DFT (LDA) gives wurtzite GaN with In on 33.3% of the cation sites (stress-free, one quasi-random Ga32In16N48 cell, uniform polarization reversal through the layered hexagonal structure) (remark: not checked against measurements) an activation barrier for ferroelectric switching of 422.4 meV per formula unit, a reaction energy of polarization switching, E_final − E_initial, without dopant rearrangement of 0.1 meV per formula unit and a Psp (half the switching charge along c) of 126.5 μC cm⁻².

rev-vdW-DF2 gives a layer of surface-bound CHC on a (110) slab of tetragonal MoSi2 terminated by both Mo and Si atoms (A = 1.25 nm²) (remark: the surface itself rearranges) a work function Φ at 5.6 nm⁻² of 4.36 eV, an average Bader charge per adsorbate at a coverage of 5.6 nm⁻² of -1.60 e, a work function Φ at 6.4 nm⁻² of 4.52 eV, an average Bader charge per adsorbate at a coverage of 6.4 nm⁻² of -1.31 e, a work function Φ at 8.8 nm⁻² of 4.01 eV and an average Bader charge per adsorbate at a coverage of 8.8 nm⁻² of -1.08 e.

scalar-relativistic r2SCAN predicts that an isolated pair of neutral He and As atoms (lowest electronic state found) has a highest occupied molecular orbital (HOMO) energy at r = 0.7 Å of -5.70 eV, a highest occupied molecular orbital (HOMO) energy at r = 0.8 Å of -5.51 eV, a highest occupied molecular orbital (HOMO) energy at r = 0.9 Å of -5.35 eV, a highest occupied molecular orbital (HOMO) energy at r = 1 Å of -5.21 eV, a highest occupied molecular orbital (HOMO) energy at r = 1.1 Å of -5.09 eV and a highest occupied molecular orbital (HOMO) energy at r = 1.2 Å of -4.98 eV.

B2GP-PLYP-D3(BJ)//ωB97X-D3(BJ) predicts that the dipolar dissociation (DD) channel e⁻ + SnF2(OH) → [OH]⁻ + [SnF2]⁺ + e⁻ (gas phase) (remark: not checked against measurements) has a thermodynamic threshold (T = 0 K) of 10.90 eV.

a mean-field microkinetic model on rev-vdW-DF2 (worse than guessing on published processes) predicts that thermal ALD growth of iridium on Ir(111) using Ir(acac)(CO)2–O2–H2 cycles (doses: 10 Pa for 2 s then 100 Pa for 10 s then 100 Pa for 10 s, with 5 s purges, acac: acetylacetonate) (remark: this model missed its lab check; the model has no sink for the precursor's carbon, so any that stays limits growth; rests on which adsorbates are assumed to crowd each other; the precursor may go on decomposing, so the real window may end far lower; the film may be impure) has a lowest deposition temperature within the ALD window, scanned from 50 to 400 °C of 125 °C.

PBEsol on r2SCAN+rVV10 geometries gives an O vacancy at the 180° domain wall on (010) in polar orthorhombic (Pca2₁) Hf0.5Zr0.5O2 (tetragonal displacement pattern kept, polar layers unshifted, cations ordered on alternate (001) planes, +2 charge state, defect at (x, y, z) = (0.25, 0.75, 0.25) of the nonpolar parent cell, 3-fold O site, areal defect density 1/(53 Å²) on the wall) (remark: not checked against measurements; uncorrected for its images' field, which can attract the wall) an absolute energy difference between the two domains of 0.001 eV.

scalar-relativistic ωB97M-V predicts that an isolated pair of neutral K and Se atoms (lowest electronic state found, relative to the separate atoms) (remark: not checked against measurements) has an interaction energy at a separation of 1.1 Å of 79.49 eV, an interaction energy at a separation of 1.2 Å of 52.49 eV, an interaction energy at a separation of 1.3 Å of 35.04 eV, an interaction energy at a separation of 1.4 Å of 23.79 eV, an interaction energy at a separation of 1.5 Å of 16.45 eV and an interaction energy at a separation of 1.6 Å of 11.32 eV.

r2SCAN+rVV10//rev-vdW-DF2 predicts that the reaction HCOOH* → HCOO* + H* on Ru(10-15) (remark: the same calculation in rev-vdW-DF2 missed its lab check) has an Ea from the adsorbed reactant of 0.60 eV and an apparent activation energy relative to the gas-phase reactant of -1.00 eV.

r2SCAN+rVV10//rev-vdW-DF2 predicts that the reaction CpH* → (Cp)* + H* on Si-terminated MnP-type RhSi(011) (axes b < a < c) (remark: the same calculation in rev-vdW-DF2 missed its lab check) has an Ea from the adsorbed reactant of 1.15 eV and an apparent activation energy relative to the gas-phase reactant of -0.86 eV.

HSE06 on r2SCAN geometries predicts that an O atom (bonded to 1 In, 2 Ga and 1 Zn; to 1 In, 1 Ga and 1 Zn without the defect; 2.71 Å from the defect) at an O vacancy holding two H (charge 0; as two H on metals; the missing O was bonded to 1 In, 1 Ga and 2 Zn; nearest metals Ga at 1.9 Å, Zn at 2.1 Å, Zn at 3.1 Å, In at 3.3 Å and In at 3.4 Å) in a-InGaZnO4 cooled at a rate of 270 × 10¹² K/s (remark: such values missed their lab check; a learned potential made the glass; includes a lasting rearrangement of the glass) has a C_Q (e²qQ/h) of ¹⁷O of 3.24 MHz.

PW6B95-D3(BJ)//ωB97X-D3(BJ) gives the initial complex of Al(CH3)3 with AlI3 on the gas-phase ligand-exchange pathway to Al(CH3)2I + Al(CH3)I2 (spin multiplicity 1) (remark: not checked against measurements) a relative enthalpy ΔH at 298 K (isolated reactants taken as zero) of -42.7 kJ mol⁻¹.

CCSD(T)//ωB97X-D3(BJ) predicts that the gas-phase dissociative ionization e⁻ + MoO2I2 → MoO2I + I⁺ + 2 e⁻ (remark: not checked against measurements; some of this molecule's thresholds have a large triples correction; includes a large, rough spin-orbit shift) has a thermodynamic threshold (T = 0 K) of 13.12 eV.

HSE06 on r2SCAN+rVV10 geometries predicts that an antiparallel bilayer of MoS2 in AbA BaB stacking (stacking notation starts at the bottom, capitals mark anions) (remark: not checked against measurements) has a Γ-point valence band edge referenced to the upper vacuum level of -5.973 eV, a wavefunction weight on layer 1 from the bottom at the valence band edge Ev of 50 %, a wavefunction weight on layer 2 from the bottom at the valence band edge Ev of 50 %, an E_CBM(K) − E_vac (top side) of -4.216 eV, a fraction of the CBM state localized on layer 1 from the bottom of 50 % and a fraction of the CBM state localized on layer 2 from the bottom of 50 %.

DFT (LDA) gives rutile-type TiO2 with 1 Mg and 2 Sb substituted on the Ti sublattice per 8-formula-unit cell (single-domain Imm2 phase, lowest-energy configuration sampled, clamped at its stress-free lattice, 0 K, parent rutile axes ordered a ≤ b) (remark: the same calculation in r2SCAN+rVV10 missed its lab check; functionals disagree over twofold along one direction; the cell is polar, so this may be a frozen ferroelectric's response; undoped rutile TiO2 comes out much too soft) an orientationally averaged static dielectric constant of 78.8, a static relative permittivity along the a axis of 102, a static κ along the b axis of 102 and a static dielectric constant along c of 31.6.

PBE0-D3(BJ) predicts that the gas-phase reaction MoO2F2 + H2 → MoO2HF + HF has a transition-state imaginary wavenumber (magnitude) of 816 cm-1, a length of the cleaving H-H bond at the saddle point of 1.070 Å, a Mo···F separation in the TS structure for the bond undergoing scission of 2.133 Å, a d(F-H) of the forming bond in the transition state of 1.115 Å and a d(Mo-H) of the forming bond in the transition state of 1.904 Å.

HSE06-D3//r2SCAN+rVV10 gives H2S on NH2/H-terminated GaN(10-10), one NH2 per top Ga and one H per top N (intact molecule, surface coverage 1.01 nm^-2) (remark: not checked against measurements) an adsorption energy, negative when adsorption is favourable of -0.45 eV.